Computed values

AsCrO6Sr (P312), 300 K; r2SCAN+U; median free path (heat carriers) 20 nm; median speed (heat carriers) 3.4 km/s; median lifetime (heat carriers) 6.2 ps
GaO4ScZn (Imma), 600 K; r2SCAN meta-GGA; median free path (heat carriers) 43 nm; median speed (heat carriers) 3.7 km/s; median lifetime (heat carriers) 9.4 ps
PrBr3 (P63/m), at 300 K; r2SCAN+rVV10; median free path (heat carriers) 10 nm; median speed (heat carriers) 1.7 km/s; median lifetime (heat carriers) 5.4 ps
FeMgO4Sc (Imma), 600 K; r2SCAN+U; median free path (heat carriers) 48 nm; median speed (heat carriers) 4.5 km/s; median lifetime (heat carriers) 9.5 ps
MnNbO6V (Cm), 300 K; r2SCAN+U; median free path (heat carriers) 4.3 nm; median speed (heat carriers) 3.1 km/s; median lifetime (heat carriers) 1.6 ps
L12 NbRh3, 600 K; r2SCAN meta-GGA; median free path (heat carriers) 15 nm; median speed (heat carriers) 2.3 km/s; median lifetime (heat carriers) 7.2 ps
AgHfO7Si2 (C2), 300 K; r2SCAN meta-GGA; median free path (heat carriers) 7.7 nm; median speed (heat carriers) 2.9 km/s; median lifetime (heat carriers) 2.4 ps
Ag2Ba3S4 (C2/m), 300 K; r2SCAN+rVV10; median free path (heat carriers) 12 nm; median speed (heat carriers) 1.8 km/s; median lifetime (heat carriers) 6.4 ps
double perovskite Ba2NiMoO6 (Fm-3m), at 600 K; r2SCAN+U; median free path (heat carriers) 13 nm; median speed (heat carriers) 3.0 km/s; median lifetime (heat carriers) 4.6 ps
K3Cu2O4 (Cmcm), at 600 K; r2SCAN meta-GGA; median free path (heat carriers) 3.3 nm; median speed (heat carriers) 2.6 km/s; median lifetime (heat carriers) 1.4 ps
Ge4Y5 (Cmce), 600 K; r2SCAN meta-GGA; median free path (heat carriers) 6.6 nm; median speed (heat carriers) 2.6 km/s; median lifetime (heat carriers) 2.7 ps
Ge3Ni2O8 (C2/m), 300 K; r2SCAN+U; median free path (heat carriers) 100 nm; median speed (heat carriers) 3.9 km/s; median lifetime (heat carriers) 23 ps
Y2NBr2Cl (C2/m), at 300 K; r2SCAN+rVV10; median free path (heat carriers) 25 nm; median speed (heat carriers) 2.1 km/s; median lifetime (heat carriers) 12 ps
YGe3 (Cmcm), at 300 K; r2SCAN meta-GGA; median free path (heat carriers) 4.3 nm; median speed (heat carriers) 2.0 km/s; median lifetime (heat carriers) 2.8 ps
BiCrGaO6 (P42nm), 300 K; r2SCAN meta-GGA; median free path (heat carriers) 35 nm; median speed (heat carriers) 3.0 km/s; median lifetime (heat carriers) 9.4 ps
TmNbO4 (C2/c), at 600 K; r2SCAN meta-GGA; median free path (heat carriers) 7.0 nm; median speed (heat carriers) 2.8 km/s; median lifetime (heat carriers) 2.3 ps